Calculated properties

| Formula | System | Method | Remark | Result |
|---|---|---|---|---|
| transition structure for forming BCl2 and GeH3Cl from BCl3 and GeH3 by gas-phase abstraction | doublet-state reaction | ωB97X-D3(BJ) | - | magnitude of the imaginary frequency 198 cm-1; B-Ge distance (additional bond between the two reactants) 2.66 Å; B-Ge Mayer bond order (additional bond between the two reactants) 0.28; total Hirshfeld charge on the first reactant's atoms -0.18 e; net spin population on the first reactant's atoms 0.82 |
| Zr_Ta substitutional defect in amorphous Ta40W35Si25 | averaged over the different sites | RPBE on r2SCAN geometries | not checked against measurements; a learned potential made the glass; only 2 sites gave a value; sites were chosen for an easy hop of the host's atom | binding energy to a neighbouring Ta vacancy (positive if they attract) 0.40 eV; barrier to hop into a neighbouring Ta vacancy 0.49 eV; activation energy of the vacancy hop relative to Ta's own (barrier difference less binding) -0.75 eV |